Computed values

| Compound | Space group | Case | Functional | Remark | Result |
|---|---|---|---|---|---|
| a-Ta$_{2}$O$_{5}$ with a surface OH coverage of 4.7 per nm² | - | reaction [C5H13O2Si]* + Ru(tmm)(CO)3 → [C5H13O2Si]Ru(tmm)(CO)2* + CO (Ru(tmm)(CO)3 = tricarbonyl(trimethylenemethane)ruthenium) at a full inhibitor layer of trimethoxy(propyl)silane (bound by Si(nPr)(OMe)3 + H* → SiC5H13O2* + CH4O; 1.6 per nm²), less one molecule per cell,, 1.27 nm² cell, gas at 10 Pa | transition-state theory on optB88-vdW//r2SCAN+rVV10 | not checked against measurements; an unconfirmed saddle; one patch of a glass that a learned potential made; the slab has a lower form; with estimated vibrations | log10 of the first-order rate constant for reaction of the adsorbed species, in s⁻¹, at 250 °C -5.4 |
| gallium zinc oxide (amorphous, 1 Ga per 2 Zn) | - | Zn atom (bonded to 3 O; to 4 O without the defect; 2.89 Å from the defect) at interstitial H (charge -1; as H on metal; nearest metals Ga at 1.5 Å, Zn at 2.2 Å, Zn at 2.3 Å, Zn at 2.9 Å and Zn at 3.4 Å) | DFT (r2SCAN) | not checked against measurements; a learned potential made the glass; usually not the lowest form at this charge; without the cell's charged background, about 0.2 eV higher per unit of positive charge; with the core hole its sign may differ | initial-state contribution to the Zn 1s binding energy shift from the average over Zn atoms in the defect-free film 0.59 eV; initial-state Zn 1s core-level binding energy shift relative to the same atom in the defect-free structure 0.65 eV |
| NF + O⁺ + 2e⁻ channel in the electron ionization of gas-phase FNO | - | - | PBE0-D3(BJ)//ωB97X-D3(BJ) | not checked against measurements | reaction threshold energy from thermochemistry at 0 K 19.44 eV |
| a-InGaZnO$_{4}$ (cooling rate 270 K/ps) | - | O atom (bonded to 2 In and 2 Zn at 2.00 to 2.18 Å), defect-free, quenched sample 5 | LAK on r2SCAN geometries | such values missed their lab check; a learned potential made the glass | oxygen-17 quadrupolar coupling C_Q 1.65 MHz |
| HN(CH$_{3}$)$_{2}$(ads) on RuAl(100) with Al termination | - | - | rev-vdW-DF2 | this method missed its lab check | binding energy to the surface (negative if bound) -1.14 eV; formation energy (gas-phase references: CH$_{4}$, NH$_{3}$, H$_{2}$) 0.75 eV |
| adsorbate-free monoclinic HfO$_{2}$($\bar{1}$11) | - | reaction MoF6 → MoF5* + F* (dissociative adsorption), 1.31 nm² cell | RPBE//r2SCAN+rVV10 | not checked against measurements; a further reaction gives a lower product | energy change on going from the separated reactants to the product -1.29 eV |
| gaseous RuOCl | - | name: chlorooxoruthenium | ωB97M-V without VV10//ωB97X-D3(BJ) | a ground state's spin is unsure | permanent dipole moment 2.80 D |
| amorphous In-Ga-Zn oxide (In:Ga:Zn = 2:1:1) | - | O atom (bonded to 2 In and 2 Zn; 2.94 Å from the defect) at an O vacancy (charge 0; the missing O was bonded to 4 In; nearest metals In at 1.9 Å, In at 2.2 Å, In at 2.6 Å, In at 2.7 Å and Zn at 3.2 Å) | DFT (r2SCAN) | such values missed their lab check; a learned potential made the glass | oxygen-17 quadrupolar coupling C_Q 3.04 MHz; quadrupolar asymmetry 0.88 |
| SiCl$_{2}$OCH$_{3}$(ads) on TaSi$_{2}$(10$\bar{1}$2) with Si termination | - | - | optB88-vdW//rev-vdW-DF2 | the same calculation in rev-vdW-DF2 missed its lab check | E$_{form}$ relative to CH$_{4}$, H$_{2}$O, SiH$_{4}$, HCl and H$_{2}$ gases -2.81 eV |
| As-doped 4H-SiC (P6₃mc, 1.0×10²¹ cm⁻³, 2.08% of C sites substituted) | - | periodic array of neutral dopants, site beside 4 Si (hexagonal), at the undoped r2SCAN lattice, site symmetry 3m, no spin-orbit coupling | DFT (r2SCAN) | the same calculation in HSE06 missed its lab check; another form is close in energy, and other methods may prefer it | electron optical mass 0.441 m_e; unscreened plasma energy ħω_p 1.77 eV |
| pair of neutral Na and Sb atoms in vacuum | - | lowest electronic state found, positive if the Sb end is positive | scalar-relativistic r2SCAN | - | μ(R = 1.1 Å) -3.97 D; μ(R = 1.2 Å) -4.27 D; μ(R = 1.3 Å) -4.49 D; μ(R = 1.4 Å) -4.64 D; μ(R = 1.5 Å) -4.75 D; μ(R = 1.6 Å) -3.59 D |
| H-covered Si(001)-2×1, with one As atom as the first atom's partner in its dimer | - | reaction H* + H* → H2(g) (recombinative desorption) at neighbouring atoms of two dimers in one row (Si-H and Si-H), no H on As, 2.36 nm² cell | RPBE//r2SCAN+rVV10 | not checked against measurements | energy change of reaction, final state = separated products 2.10 eV; ΔE$_{rxn}$ (adsorbed products, before desorption) 2.13 eV; desorption energy of the gas-phase product -0.03 eV |
| cubic Bi$_{4}$Pt$_{3}$La$_{3}$ | I$\bar{4}$3d | r2SCAN structure | LAK + Boltzmann transport with a constant relaxation time | the same calculation in r2SCAN missed its lab check on Hall coefficients for a constant mean free path; without dispersion, so weakly bound layers or chains may lie too far apart | ordinary Hall coefficient R$_{0}$ in the weak-field limit at 295 K (negative for electron-like carriers) -18.4 ×10⁻¹⁰ m³/C |
| gas-phase reaction of Al(OSiH$_{3}$) with a free electron to produce Al and the SiH$_{3}$O⁻ anion | - | - | PBE0-D3(BJ)//ωB97X-D3(BJ) | not checked against measurements | reaction threshold energy from thermochemistry at 0 K 2.63 eV |
| orthorhombic palladium monogermanide | Pnma | [010](001) slip, between atomic planes 0.98 Å apart, axes b < a < c | DFT (r2SCAN) | - | magnitude of the slip vector 3.563 Å |
| formation of SiI$_{3}$* and iPr-amd* from SiI$_{3}$N(C(CH$_{3}$)(NCH(CH$_{3}$)$_{2}$))(CH(CH$_{3}$)$_{2}$)* on the NiSi(111) surface terminated by Ni and Si atoms | - | iPr-amd: N,N'-diisopropylacetamidinate | harmonic transition-state theory on RPBE//rev-vdW-DF2 | only an estimate, as no saddle converged | log10(k$_{rev}$/s⁻¹) at 300 °C, per site at unit coverages -7.6; log10 of the reaction probability per gas-surface collision at 300 °C -21.2 |
| (101) face of alpha-cristobalite SiO$_{2}$ carrying 4.9 hydroxyls per square nanometre as single silanols | - | P atom (bonded to 5 F, and to O of the surface) of intact adsorbed PF5, coverage 0.61 per nm² | HSE06 ΔSCF on r2SCAN+rVV10 geometries | not checked against measurements; at best metastable, as a reacted form is lower | phosphorus 2p3/2 core-electron binding energy shift (ΔCEBE) from P bonded to 5 F in gaseous PF$_{5}$ -1.87 eV |
| cubic magnesium oxide | Fm$\bar{3}$m | interstitial Ni ($\mathrm{Ni_{i}}$), neutral, 1e20 defects/cm³ | r2SCAN + T-matrix and Boltzmann transport | this method missed its lab check; rough, as an atom is too loosely held to be harmonic | LTC at 300 K with the defect modelled as massless and altering only the interatomic force constants 31.7 W/m-K |
| amorphous In-Ga-Zn oxide (In:Ga:Zn = 3:1:2) | - | O atom (bonded to 4 In at 2.10 to 2.34 Å), defect-free, quenched sample 7 | r2SCAN with semicore states | such values missed their lab check; a learned potential made the glass | oxygen-17 quadrupolar coupling C_Q 1.58 MHz |
| thermal ALD of CuAl2 on Al-terminated θ-CuAl2(001) from [Cu(Me-amd)]2, then Al(CH3)3 | - | doses: 10 Pa for 2 s then 100 Pa for 10 s, with 5 s purges, Me-amd: N,N'-dimethylacetamidinate | a mean-field microkinetic model on optB88-vdW//rev-vdW-DF2 (worse than guessing on published processes) | this model missed its lab check; growth from the precursor alone may be false; the precursor already loosens a ligand as it lands; the model has no sink for the precursor's carbon, so any that stays limits growth; saturation is unsure, as dense layers rebuild the surface; self-limited growth, off the film's composition, with solid AlN favoured; not yet steady | net Al GPC at 300 °C 0.077 atoms/nm²; net Cu GPC at 300 °C 0.16 atoms/nm² |
| pyrrole adsorbed on β-Si3N4(0001) with 6.0 NH2 and 6.0 NH per nm² | - | coverage 0.67 per nm², intact | rev-vdW-DF2//r2SCAN+rVV10 | not checked against measurements | ΔE$_{ads}$ (negative means binding) -0.48 eV |
| amorphous In-Ga-Zn oxide (In:Ga:Zn = 10:1:1) | - | O atom (of a hydroxyl; neighbours In at 2.16 Å (which has 6 O), In at 2.16 Å (6 O), Zn at 2.39 Å (5 O); H at 0.985 Å; 0.98 Å from the defect) at interstitial H (charge +1; as a hydroxyl; nearest metals Zn at 2.2 Å, In at 2.5 Å, In at 2.6 Å, In at 2.7 Å and In at 2.9 Å), 1 eV broadening, energy scale calibrated to ZnO's measured peak | LAK with a full core hole on r2SCAN geometries | such values missed their lab check; a learned potential made the glass | O K-edge onset energy (σ = 0.25 Mb) 533.38 eV; center of gravity of the O K-edge absorption from 528 to 548 eV 539.34 eV; O K-edge XANES peak energy (peak 1 of 2) 537.9 eV; E$_{peak}$ (O K-edge XAS, 2nd of 2 peaks) 540.4 eV |
| Ru_4 cluster on monolayer WSe$_{2}$ | - | lowest form found, unreacted with the surface | DFT-PBEsol | the same calculation in r2SCAN+rVV10 missed its lab check; rests on an intact structure that is metastable against reacting with the surface | energy to split into supported clusters of 2 and 2 atoms 4.59 eV |
| amorphous phase of In-Ga-Zn-O with 3:1:1 cation stoichiometry | - | Zn atom (bonded to 5 O; 3.12 Å from the defect) at interstitial H (charge -1; as a hydroxyl; nearest metals In at 2.7 Å, In at 2.8 Å, In at 2.9 Å, In at 3.0 Å and Zn at 3.1 Å) | HSE06 on r2SCAN geometries | such values missed their lab check; a learned potential made the glass; metals trap two of the electrons, and in HSE06 such forms are almost never as stable as charge +1; includes a lasting rearrangement of the glass | electric quadrupole interaction constant C_Q(⁶⁷Zn) 18.8 MHz |
| amorphous Al2O3 on amorphous InGaZnO4 | - | Al atom (bonded to 3 O at 1.75 to 1.79 Å and 1 N at 1.85 Å; bonded to the added N; 3.7 Å into the amorphous Al2O3 from the interface) at an O vacancy with added N (charge -1; 2.6 Å into the amorphous Al2O3 from the interface) in a stack | HSE06 ΔSCF | atoms' shifts narrowly missed their lab check; one small model of the interface; includes a wider rearrangement of the stack; the frozen core made Al's shifts 12% off in test molecules | Al 2p binding energy shift relative to the average inside the defect-free amorphous Al$_{2}$O$_{3}$ -0.75 eV |
| clean Ge(001)-2×1 | - | reaction N (adatom) + Ge (top layer) → N (top layer) + Ge (adatom) (an adatom's exchange into the top layer), 2.56 nm² cell | HSE06-D3(BJ)//r2SCAN+rVV10 | not checked against measurements | activation energy from an intermediate 0.52 eV; E$_{a}$,rev (from an intermediate) 0.40 eV; overall reaction barrier, maximum energy rise from any state to a subsequent state 0.52 eV |
| SiBrI$_{2}$(a) → SiBrI(a) + I(a) on the Si-terminated (112) face of the tetragonal polymorph of WSi$_{2}$ | - | - | harmonic transition-state theory on RPBE//rev-vdW-DF2 | - | lg(k$_{fwd}$/s⁻¹) at 200 °C 11.9; lg(k$_{fwd}$/s⁻¹) at 300 °C 12.0; lg(k$_{fwd}$/s⁻¹) at 400 °C 12.0; log10(k$_{rev}$/s⁻¹) at 300 °C, per site at unit coverages 6.1 |
| substitutional Ag at a site 4.2 Å below the Ru(0001) surface | - | - | BEEF-vdW on rescaled rev-vdW-DF2 geometries | the same calculation in rev-vdW-DF2 missed its lab check on pure metals | substitution energy of Ag for Ru relative to bulk Ag and bulk Ru 1.77 eV |
| amorphous phase of In-Ga-Zn-O with 4:2:3 cation stoichiometry | - | In atom (neighbours O at 2.03, 2.16, 2.28, 2.34 and 2.38 Å; H at 1.87 Å; nearest metal In at 3.17 Å; 1.87 Å from the defect) at interstitial H (charge -1; as H on metal; nearest metals In at 1.9 Å, In at 1.9 Å, Ga at 2.8 Å, Ga at 2.9 Å and In at 3.2 Å) | HSE06 ΔSCF on r2SCAN geometries | not checked against measurements; a learned potential made the glass; usually not the lowest form at this charge; without the cell's charged background, about 0.2 eV higher per unit of positive charge | XPS chemical shift ΔE$_{b}$ of the In 3d level relative to its mean in the defect-free film 0.06 eV |
| the reaction Ir(CH2CHCH)(CO)3* → Ir(CO)3* + CH2CHCH* on Si-terminated IrSi(011) (axes b < a < c) | - | - | optB88-vdW//rev-vdW-DF2 | this method puts whole depositions too far uphill | energy of reaction with all species adsorbed separately -1.12 eV |
| hexagonal La2O3 | P-3m1 | Zn on La's site, net spin 1 μB at charge 0 and 0 μB at charge -1 | HISS + one-dimensional multiphonon theory with HSE06 coupling | the same atoms are lower as another defect; the host also self-traps holes; from an extrapolated curve; near or past the s-wave limit, so it only shows fast capture; such values missed their lab check badly, and real capture can be far faster | σ$_{p}$(T = 300 K) for direct multiphonon capture of a hole at a defect of charge -1 5.2e-14 cm² |
| bare Cu(111) versus amorphous Ta2O5 with 4.7 OH per nm² | - | initial uptake of HfI4 with no inhibitor, precursor at 10 Pa | transition-state theory on optB88-vdW//r2SCAN+rVV10 (no better than guessing on published processes) | r2SCAN+rVV10 missed its lab check on sticking probabilities; first steps on ideal surfaces, not a film's selectivity; one patch of a glass that a learned potential made; the slab has a lower form; this approach missed its lab check on selectivity; uptake on Cu(111) may be too high; uptake on Ta2O5 may be too high | log10[uptake rate on Cu(111) / uptake rate on Ta$_{2}$O$_{5}$] at 150 °C 0.0; log10[uptake rate on Cu(111) / uptake rate on Ta$_{2}$O$_{5}$] at 250 °C 0.0; log10[uptake rate on Cu(111) / uptake rate on Ta$_{2}$O$_{5}$] at 350 °C -0.8 |